Computed values

At the DFT (r2SCAN) level, Ce on the Ba site in TaLaBa2O6 (R-3) (12.5% Ce) shows a max. atomic spin moment ms of 1.222 μ_B.

At the r2SCAN+SOC level, Mg substituting for Sc (15-fold site) in Sc5Si3 (P63/mcm) (1 in 20) (remark: doubtful: it includes the strain energy of another functional's geometry) shows a substitution energy of 1.14 eV.

At the HISS level, Ge on the Al site (site 2 of 7) in Al7Cu3Ni4 (Amm2) (14.3% Ge) shows a DOS near EF (about ±0.4 eV) of 0.179 states/eV per atom.

At the hybrid DFT (HSE06) level, a neutral N interstitial defect in RhCr8 (I4/mmm) (27-atom cell, Rh-rich) (remark: doubtful: it includes the strain energy of another functional's geometry) shows an E_form of 0.13 eV.

At the DFT (PBEsol) level, Al6CoRu5 (P4/mmm) shows a DOS near EF (about ±0.4 eV) of 0.708 states/eV per atom.

At the DFT (r2SCAN) level, the (110) surface of β-Co2As2O7 (C2/m) (9.9 Å film) (remark: doubtful: the cells may differ in a second way, such as a distortion that only some of them made, so their differences needn't come from the stated change) shows an ionization potential of 6.43 eV.

At the PBEsol+DMFT level, RuYO3 (Pnma) shows a largest local d moment surviving at long times in the paramagnet of 0.820 μ_B and a largest instantaneous d-electron local moment of 1.417 μ_B.

According to hybrid DFT (HSE06), InMnF3 (C2/m) (remark: not the ground state) has a total magnetic moment per atom of 1.00 μB per atom.

At the DFT (PBEsol) level, AlGa3La (I4mm) shows a DOS near EF (about ±0.2 eV) of 0.377 states/eV per atom.

At the r2SCAN+SOC level, a two-dimensional structure of TaHf3Se8 (P2/m) (1 layer) (remark: doubtful: it includes the strain energy of another functional's geometry) shows a formation energy from the elements of -1.34 eV per atom.

According to DFT (PBEsol), a neutral Au-on-Rh antisite in Mg4RhPd2Au (R-3m) (32-atom cell, from the pure elements) (remark: doubtful) has an E_form of -0.41 eV.

At the DFT (r2SCAN) level, In3Ga2As5 (C2) shows a V/N of 26.0 Å³/atom.

At the DFT (r2SCAN) level, the (111) surface plane of NbRb2Cl6 (Fm-3m) (5.7 Å film) shows a vacuum work function of 3.94 eV.

At the DFT (PBEsol) level, TiWC2 (P31m) shows a lowest Γ-point phonon frequency excluding acoustic modes (imaginary reported as negative) of 100.9 cm^-1.

According to DFT (PBEsol), W substituting for Si in cubic CaSiO3 perovskite (Pm-3m) (1 in 8) (remark: doubtful: differences from other cells or methods may come from unequal k-meshes, smearings or other settings) has a max. atomic spin moment ms of 0.909 μ_B.

At the DFT (PBEsol) level, the (10-10) surface of 2H-CuAlO2 (P63/mmc) (9.9 Å film) shows an ionization potential of 4.90 eV.

At the DFT-LDA level, Se on the Br site in ordered YOBr0.5I0.5 (P4mm) (1 in 4) (remark: doubtful: differences from other cells or methods may come from unequal k-meshes, smearings or other settings) shows a max. atomic spin moment ms of 0.413 μ_B.

At the PET-OMAD-S (machine-learned potential) level, Mg2Hg3Zn2SbTe6 (P1) (middle pair) (remark: doubtful: the cells may differ in a second way, such as a distortion that only some of them made, so their differences needn't come from the stated change) shows a pair interaction energy E_int (negative values indicate attraction) of 0.401 eV.

At the hybrid DFT (HSE06) level, a (100) film of KCuO2 (about 9 Å thick, with Rb for the outermost K) shows a theoretical lowest direct band-gap energy E_dir of 2.951 eV.

At the DFT-LDA level, HfNbCSn (P63mc) (remark: doubtful: it includes the strain energy of another functional's geometry) shows a formation energy from the elements of -0.69 eV per atom.

At the DFT (PBEsol) level, the (110) surface plane of Si (P2_1/m) (9.7 Å film, hydrogen-capped) shows a theoretical electronic band gap of 1.01 eV. In the lab, bulk Si (diamond-type) shows a band gap of 1.1 eV (indirect).

At the DFT (PBEsol) level, the (10-10) surface plane of BiSnCs (P6_3mc) (15.8 Å film) shows a vacuum work function of 3.02 eV.

At the hybrid DFT (HSE06) level, the (100) surface plane of Sn2PdLa (Cmcm) (9.0 Å film) shows a vacuum work function of 3.69 eV.

At the DFT (r2SCAN) level, neutral Sc on the Pd site (site 3 of 4) in Ag2Pd9Sc (P4/mmm) (24-atom cell, from the pure elements) shows an E_form of -2.63 eV.